Computed values

Fr2TlZrOF5 (I4mm) by r²SCAN -> electric field gradient Vzz at Fr 8.80 ×10²¹ V/m², EFG asymmetry (Fr) 0.48, electric field gradient Vzz at Tl -23.6 ×10²¹ V/m², EFG asymmetry (Tl) 0.00, electric field gradient Vzz at Zr -11.9 ×10²¹ V/m², EFG asymmetry (Zr) 0.00
CsNa2Sb (Pmmn) by HSE06 -> calculated bandgap 1.01 eV